First-principles data

When C1 Li4 Sr1 Te1 (R3m) is calculated with DFT-PBE, the lattice parameter a is 4.265 Å, the c-axis lattice parameter is 24.32 Å, the crystal density is 3.316 g/cm³, the mean nearest-neighbour distance is 2.450 Å and the minimum nearest-neighbour distance is 2.077 Å.
When As1 Ga1 In2 P2(010) (Imm2) (12.3 Å slab) is calculated with DFT (LDA), the ionization potential (IP) is 5.15 eV.
We ran DFT (LDA) on Sn4S5Se3 (P3m1) and found that its conduction-band effective mass is 0.56 mₑ.
We ran DFT (r2SCAN) on As1 B2 Ga2 N2 Sb1 (Pm) and found that its V/N is 13.7 Å³ per atom.
When Hf3 Sb1(0001) (P6_3/mmc) (5.1 Å slab) is calculated with PBE+rVV10L (remark: doubtful: it includes the strain energy of another functional's geometry), the surface energy σ is 1.43 J m⁻².
When a neutral Al-on-Ga antisite (site 1 of 3) in Ga3AlAs4 (P3m1) (32-atom cell, from the pure elements) is calculated with DFT-PBEsol (remark: doubtful), the formation energy E_f is -0.25 eV.
We ran DFT-PBEsol on Nb5 Te4(001) (I4/m) (5.5 Å slab) and found that its mean nearest-neighbour distance is 2.710 Å, its slab thickness d between the centres of the outermost atoms is 4.067 Å and its minimum nearest-neighbour distance is 2.500 Å.
We ran DFT-PBE on Ag1 Hf2(001) (I4/mmm) (17.7 Å slab) and found that its work function Φ is 3.84 eV.